Q: What does DD-RSH-CAM give for Ge on Se's site in zinc-blende ZnSe (F-43m)?
A: The nearest-neighbour Ge–Zn distance, charge state -2 is 2.33 Å and the Ge off-site displacement, q = -2 is 0.05 Å.

Task: estimate the r2SCAN+rVV10 result for Ge_{Te} in zinc telluride (ZnTe).
Answer: nearest-neighbour Ge–Zn distance, charge state +1 2.40 Å, Ge off-site displacement, q = +1 0.46 Å, nearest-neighbour Ge–Zn distance, charge state -1 2.37 Å and Ge off-site displacement, q = -1 0.09 Å